First-principles data

| crystal | system | theory | remark | result |
|---|---|---|---|---|
| oxidation by aqueous H2O2 of the Si–Si bond in silicon modeled as a Si(OH)3–SiH(SiH3)2 cluster | 3 further explicit waters, etchant at 1 mol/L, multistep oxidation | LC-ωPBE-D3(BJ)/SMD//B3LYP-D4 | this method missed its lab check | overall free-energy barrier ΔG‡ (25 °C, largest climb from the reactants or any earlier minimum) 125.3 kJ mol⁻¹; log10 of the Eyring rate constant per bond (s⁻¹) at 25 °C and 1 M etchant -9.2 |
| reaction in which aqueous H2O2 retains its O–O bond while splitting the Ti–N bond of a TiF3-NHTi(OH)3 cluster mimicking an oxidized titanium nitride surface | 3 further explicit waters, etchant at 1 mol/L, a path on which the metal first binds the new group | ωB97M-V/SMD//B3LYP-D4 | this method missed its lab check; the metal has fewer neighbors than in many solids, so may react far more easily than its film; the metal may hold too few waters; ωB97M-V's barriers on metals are below measured ones; forms with a further bridge, which can be much lower, were left out | overall free-energy barrier ΔG‡ (25 °C, largest climb from the reactants or any earlier minimum) 31.2 kJ mol⁻¹; log10 of the Eyring rate constant per bond (s⁻¹) at 25 °C and 1 M etchant 7.3 |
| HF2⁻-induced splitting of the Si–N bond of the water-solvated silicon nitride cluster Si(OH)3-NH2 | 4 further explicit waters, etchant at 1 mol/L, associative path | ωB97M-V/SMD//B3LYP-D4 | this method missed its lab check; ωB97M-V's Si-N barriers are far below those from measured etch rates | overall free-energy barrier ΔG‡ (25 °C, largest climb from the reactants or any earlier minimum) 23.8 kJ mol⁻¹; log10 of the Eyring rate constant per bond (s⁻¹) at 25 °C and 1 M etchant 8.6; log_10 of the per-bond second-order Eyring rate constant (M⁻¹ s⁻¹) at 25 °C in the dilute limit 8.6 |
| neutral aqueous hydrolysis of MoO2(OH)–OMoO2OH (a cluster mimicking MoO3) at the Mo–O bond | 4 further explicit waters, in pure water, hydrolysis | PBE0-D3(BJ)/SMD//B3LYP-D4 | this method missed its lab check; the metal has fewer neighbors than in many solids, so may react far more easily than its film; the metal may hold too few waters; ωB97M-V's barriers on metals are below measured ones; forms with a further bridge, which can be much lower, were left out | overall free-energy barrier ΔG‡ (25 °C, largest climb from the reactants or any earlier minimum) 18.9 kJ mol⁻¹; log10 k (Eyring, per bond, k in s⁻¹, 25 °C, pure water) 9.5 |